| compound | space group | case | method | result |
|---|---|---|---|---|
| Mg2Rh2Si | P4/mbm | neutral Rh vacancy, 40-atom cell, from the pure elements | PET-OMat-S (machine-learned potential) | formation enthalpy 2.19 eV |
| AlB2-type NbB2 | P6/mmm | Er substituting for Nb, 1 in 8 | DFT-HSE06 | DOS within ~0.4 eV of E<sub>F</sub> 0.294 states/eV per atom; spin polarisation in the vicinity of the Fermi level -13.01 %; net μ<sub>spin</sub> per cell 2.344 μB; maximum local spin moment 2.621 μB |